| formula | symmetry | case | theory | result |
|---|---|---|---|---|
| AgCu2NbSe4 | P-42m, tetragonal | holes in the valence band | HSE06+SOC | S at carrier concentration 1e+18 cm⁻³ and T = 600 K 627 μV K⁻¹; S at carrier concentration 1e+19 cm⁻³ and T = 600 K 430 μV K⁻¹; S at carrier concentration 1e+20 cm⁻³ and T = 600 K 242 μV K⁻¹; S at carrier concentration 1e+21 cm⁻³ and T = 600 K 94 μV K⁻¹ |
| α-quartz SiO2 | P3221 | - | r2SCAN meta-GGA | NLO coefficient d_powder 0.24 pm/V; maximum second-order NLO coefficient d for co-polarized fundamental and SH waves 0.34 pm/V; Miller's delta 0.090 pm/V |